Calculations on the reaction C6H15Si* + H2O → C6H16OSi + H* at a full inhibitor layer of butyl(dimethylamino)dimethylsilane (bound by SiMe2(nBu)(NMe2) + H* → SiC6H15* + C2H7N; 2.5 per nm²) on amorphous HfO₂ surface with an OH density of 6.7 nm⁻² (1.19 nm² surface unit cell) with optB88-vdW//r2SCAN+rVV10 (remark: r2SCAN+rVV10 missed its lab check on layers' densities and losses; one patch of a glass that a learned potential made) yield a ΔE, separated reactants → adsorbed products of -0.19 eV. Calculations on (1,3-cyclohexadiene)(p-cymene)ruthenium adsorbed on a full inhibitor layer of bis(dimethylamino)dimethylsilane (bound by SiMe2(NMe2)2 → SiC4H12N* + C2H6N*; 1.1 per nm²), less one molecule per cell, on bare TiN(100) (1.78 nm² cell, gas at 10 Pa) with transition-state theory on rev-vdW-DF2//r2SCAN+rVV10 (remark: not checked against measurements; with estimated vibrations) yield a log10 of the equilibrium fractional coverage of the molecular (non-dissociated) precursor state at 250 °C, ignoring its reactions of -5.1.